DFT results

According to PBEsol, orthorhombic Hf<sub>3</sub>Sc<sub>3</sub>Rh<sub>4</sub>In<sub>6</sub> (Amm2, No. 38) (remark: doubtful) has a ΔH<sub>mix</sub> relative to Hf<sub>3</sub>Rh<sub>2</sub>In<sub>3</sub> (P-62m) and Sc<sub>3</sub>Rh<sub>2</sub>In<sub>3</sub> (P-62m) of -2.888 meV per atom.